Simulation summary

crystal, symmetry, method, volume [Å³/atom]
hexagonal Hf4N2AsTe, "P-6m2, no. 187", PBEsol, 15.7
tetragonal AlCuAu2, "P4/mmm, no. 123", r2SCAN-L, 15.5
rhombohedral Sn4SiGe3, "R3m, no. 160", HSE06, 28.4
monoclinic Al4Se3O2, "C2/m, no. 12", LDA, 15.6